amorphous Si61Ca39 oxide was studied in r2SCAN (remark: a learned potential made the glass), where its total dielectric constant (electronic + ionic) equals 8.16.
Within r2SCAN, amorphous Ge36Se57S7 (remark: a learned potential made the glass) is found to have a total dielectric constant (electronic + ionic) of 9.07.